DFT results

According to PBE, Ti3O4 (I4/mmm) has a theoretical density of 4.88 g cm⁻³, an energy above the lowest-energy combination of other phases of 28 meV per atom, an E_coh of 6.81 eV/atom and a DOS(EF) of 0.33 per eV per atom.